Formula & Symmetry & Functional & Absorption of a small sphere in water (400 to 700 nm) [μm²/μm³] & Absorption of a small sphere in water (700 to 1350 nm) [μm²/μm³] \\
\hline
hexagonal ScHfAl & P6$_3$/mmc & DFT-r2SCAN & 16 & 5.7 \\
tetragonal ZrIr$_4$Zn$_2$Ga & P4/mmm & DFT-r2SCAN & 10 & 6.1 \\
orthorhombic MgIr$_2$Al$_3$ & Cmmm & DFT-r2SCAN & 32 & 10 \\
hexagonal YZrPd$_4$Al$_2$ & P$\bar{6}$m2 & DFT-r2SCAN & 18 & 7.2 \\
orthorhombic Ta$_2$Nb$_3$ & Fmmm & DFT-r2SCAN & 15 & 4.3 \\
tetragonal La$_4$Ag$_3$O$_4$S$_4$ & I$\bar{4}$2m & DFT-r2SCAN & 1.7 & 2.9 \\
rhombohedral Ni$_3$Zn$_2$Sn$_2$ & R3m & DFT-r2SCAN & 20 & 7.1 \\
C14 Laves phase Na2Ba & P63/mmc & DFT-r2SCAN & 82 & 6.5 \\
trigonal SrPt$_2$ZnGa$_2$ & P$\bar{3}$m1 & DFT-r2SCAN & 25 & 2.3 \\
monoclinic MgSc$_2$Ta$_3$N$_6$ & C2/m & DFT-r2SCAN & 32 & 4.7 \\
monoclinic Na$_5$CeO$_4$ & C2/m & r2SCAN+U & 6.9 & 11 \\
Ta3CSb & Cmcm & DFT-r2SCAN & 13 & 5.0 \\
orthorhombic Y$_2$PtSi & Amm2 & DFT-r2SCAN & 20 & 5.6 \\
tetragonal Rh$_4$Ga$_3$Sn & I4/mmm & DFT-r2SCAN & 16 & 6.8 \\
Mn2Fe4Al2C & P4/mmm & DFT-r2SCAN & 17 & 5.6 \\
tetragonal SrCaRh$_2$Si$_2$ & P4mm & DFT-r2SCAN & 24 & 8.4 \\
monoclinic Sc$_4$ZnGa & P2$_1$/m & DFT-r2SCAN & 18 & 5.2 \\
tetragonal Pd$_6$SnSbTe & I4mm & DFT-r2SCAN & 21 & 3.6 \\
hexagonal Y$_3$CuIn$_3$Ge$_2$ & P$\bar{6}$2m & DFT-r2SCAN & 12 & 4.3 \\
Ti6TaRh5 & Immm & DFT-r2SCAN & 13 & 3.2 \\
tetragonal Ca$_2$As$_2$Te & I4/mmm & r2SCAN+rVV10 & 34 & 1.4 \\
monoclinic Y$_6$SbTe$_2$Se$_3$ & C2/m & r2SCAN+rVV10 & 24 & 13 \\
tetragonal EuRu$_2$As$_2$ & I4/mmm & DFT-r2SCAN & 17 & 6.6 \\
orthorhombic Sc$_5$Rh$_6$In & Immm & DFT-r2SCAN & 20 & 5.5 \\